| crystal | symmetry | system | theory | remark | result |
|---|---|---|---|---|---|
| B1 MgO | - | B–B complex (B$_\text{Mg}$–B$_\text{Mg}$), charge 0, C2 symmetry, local vibrational mode: the 2nd highest of 6, shared by the defect's B and B | DFT (r2SCAN) | the structure may be metastable in r2SCAN | angle between ⟨100⟩ and the displacement of the other of the two B atoms in the defect 19 deg |
| cubic Y2O3 | Ia-3 | Ge on Y's site next to N on O's site, charge +4, C1 symmetry, local vibrational mode: the 3rd highest of 4 found about its light atoms | DFT (r2SCAN) | - | tilt of the defect N atom's oscillation direction away from ⟨100⟩ 17 deg |